Compound	Space group	Functional	Highest polar longitudinal optical phonon frequency [cm^-1]
Ti6Ba2O13	C2/m, no. 12	r²SCAN+U and HSE06	899